{"formula": "Zr2Ir2Cu2AlGa", "sg": "P-4m2", "xc": "DFT-r2SCAN", "mass density [g/cm3]": 10.56, "average nearest-neighbour interatomic distance [Å]": 2.715, "average distance between Al and its 8 nearest neighbours [Å]": 2.712, "average distance between Ga and its 8 nearest neighbours [Å]": 2.734}
{"formula": "Cl4Cs2CuI2Mn", "sg": "Fmmm", "xc": "DFT-r2SCAN", "mass density [g/cm3]": 4.058, "average nearest-neighbour interatomic distance [Å]": 2.670, "lattice parameter a [Å]": 9.895, "lattice parameter b [Å]": 11.15, "lattice parameter c [Å]": 11.56, "mean nearest-neighbour (NN) separation for chlorine [Å]": 2.301}
{"formula": "SrCa3Au2P2 (strontium calcium gold phosphide)", "sg": "Cm", "xc": "DFT-HSE06", "mass density [g/cm3]": 4.791, "average nearest-neighbour interatomic distance [Å]": 2.940, "lattice parameter a [Å]": 14.73, "lattice parameter b [Å]": 4.278, "lattice parameter c [Å]": 7.416, "angle between the a and c axes of the conventional cell [degrees]": 100.0}
{"formula": "MnCoPtNi6 intermetallic", "sg": "Cm", "xc": "DFT-PBEsol", "mass density [g/cm3]": 10.91, "average nearest-neighbour interatomic distance [Å]": 2.445, "lattice parameter a [Å]": 7.960, "lattice parameter b [Å]": 3.538, "lattice parameter c [Å]": 7.541, "angle between the a and c axes of the conventional cell [degrees]": 108.6}
{"formula": "MnNi4Si6 (manganese nickel silicide)", "sg": "I-42m", "xc": "DFT-r2SCAN", "mass density [g/cm3]": 5.187, "average nearest-neighbour interatomic distance [Å]": 2.262, "lattice parameter a [Å]": 5.989, "lattice parameter c [Å]": 8.180, "average distance between Si and its 4 nearest neighbours [Å]": 2.300}
{"formula": "MgHf4TiNi6", "sg": "Imm2", "xc": "DFT-r2SCAN", "mass density [g/cm3]": 10.40, "average nearest-neighbour interatomic distance [Å]": 2.589, "lattice parameter a [Å]": 4.373, "lattice parameter b [Å]": 6.278, "lattice parameter c [Å]": 13.24, "average distance between Ti and its 8 nearest neighbours [Å]": 2.561}
{"formula": "Mg4SSe3TeZn", "sg": "P1", "xc": "DFT-r2SCAN", "mass density [g/cm3]": 3.573, "average nearest-neighbour interatomic distance [Å]": 2.491, "lattice parameter a [Å]": 5.922, "lattice parameter b [Å]": 7.235, "lattice parameter c [Å]": 7.263, "average distance between Se and its 4 nearest neighbours [Å]": 2.552}
{"formula": "Fe2Co5Ni4Pd intermetallic", "sg": "C2/m", "xc": "DFT-PBEsol", "mass density [g/cm3]": 9.454, "average nearest-neighbour interatomic distance [Å]": 2.422, "lattice parameter a [Å]": 10.49, "lattice parameter b [Å]": 3.547, "lattice parameter c [Å]": 7.860, "angle between the a and c axes of the conventional cell [degrees]": 116.1}